HSE06 on r2SCAN+rVV10 geometries run on Gd_Hf defect at the head-to-tail 90° (011) domain wall in Pca21 Hf0.5Zr0.5O2, a twin that exchanges b and c, by the operation (a,c,b), cations ordered in planes that alternate along a, charge -1, defect at (0, 0, 0) of the non-polar parent's cell, one defect per 75 Å² of wall (remark: not checked against measurements; the periodic cell distorts the wall's potential step; uncorrected for its images' field, which can attract the wall) finished: magnitude of the defect energy difference between the two domains = 0.002 eV
LDA on r2SCAN+rVV10 geometries run on interstitial O at a 180° DW on (100) in polar orthorhombic (Pca21) Hf0.5Zr0.5O2, with the tetragonal pattern reversed and the polar layers in register, cations ordered in planes that alternate along c, charge -2, defect at (0, 0, 0.5) of the non-polar parent's cell, one defect per 51 Å² of wall (remark: not checked against measurements; uncorrected for its images' field, which can attract the wall) finished: magnitude of the defect energy difference between the two domains = 0.006 eV